{"formula": "Hf6N2O", "sg": "P-31m, trigonal", "xc": "rev-vdW-DF2", "mean atomic volume [A^3/atom]": 15.1}
{"formula": "Cu4Zn5", "sg": "I4/mmm, tetragonal", "case": "under an applied pressure of 12 GPa", "xc": "PBEsol", "mean atomic volume [A^3/atom]": 11.6}
{"formula": "InAlS2", "sg": "Ima2", "xc": "PET-MAD-S 1.6 (machine-learned potential)", "mean atomic volume [A^3/atom]": 24.2}
{"formula": "HgCdS2", "sg": "R3m, rhombohedral", "case": "under an applied pressure of 4.5 GPa", "xc": "HSE06", "mean atomic volume [A^3/atom]": 24.1}